DFT results

## orthorhombic ZrGd2O5 in Cmcm, No. 63
HSE06, on the structure from r²SCAN+U, of the electrons alone, at long wavelengths results
birefringence: 0.046
index of refraction: 1.882

## orthorhombic GaLa3O6 in Cmc2_1, No. 36
r²SCAN, of the electrons alone, at long wavelengths results
birefringence: 0.024
index of refraction: 2.006

## ZnAl10O16 in R3m
r²SCAN0, of the electrons alone, at long wavelengths results
birefringence: 0.013
index of refraction: 1.698

## triclinic calcium pyrovanadate in P-1, No. 2
r²SCAN, of the electrons alone, at long wavelengths results
birefringence: 0.192
index of refraction: 1.943

## NaN3 in R-3m
r²SCANh, of the electrons alone, at long wavelengths results
birefringence: 0.400
index of refraction: 1.501
expt.: size of the birefringence = 0.36 (at 589 nm), refractive index = 1.52 (along c)

## orthorhombic Ti2SrO5 in Pnma, No. 62
r²SCANh, of the electrons alone, at long wavelengths results
birefringence: 0.039
index of refraction: 2.015

## KNb3O8 in Pmmn
HSE06, of the electrons alone, at long wavelengths results
birefringence: 0.224
index of refraction: 1.873

## Ba2ErSbO6 in Fm-3m
r²SCAN0, of the electrons alone, at long wavelengths results
birefringence: 0.000
index of refraction: 1.908

## B2 strontia
PBE0, of the electrons alone, at long wavelengths results
birefringence: 0.000
index of refraction: 1.970
expt.: SrO (rock-salt, Fm-3m): refractive index = 1.87 (at 589 nm)

## Ti3SnO8 in P2/m
r²SCANh, of the electrons alone, at long wavelengths results
birefringence: 0.241
index of refraction: 2.362

## monoclinic sodium zinc orthosilicate in Pc, No. 7
r²SCAN, of the electrons alone, at long wavelengths results
birefringence: 0.020
index of refraction: 1.625

## trigonal CsK2HoP2O8 in P-3m1, No. 164
r²SCAN, of the electrons alone, at long wavelengths results
birefringence: 0.018
index of refraction: 1.640